DFT results

[rev-vdW-DF2] Hf in place of one Si atom in the top plane of the Si-terminated tetragonal MoSi2(112) surface: height of Hf above the clean surface's top atoms = 0.25 Å, displacement of Hf from the lattice site = 0.32 Å, distance from Hf to the nearest Mo = 2.64 Å, distance from Hf to the nearest Si = 2.71 Å, Bader charge of Hf = 1.15 e, largest displacement of a host atom = 0.18 Å
[ωB97M-V//ωB97X-D3(BJ)] vapor-phase elimination of atomic Cl from RhF2Cl to give RhF2 (remark: not checked against measurements): bond dissociation energy at 0 K = 1.85 eV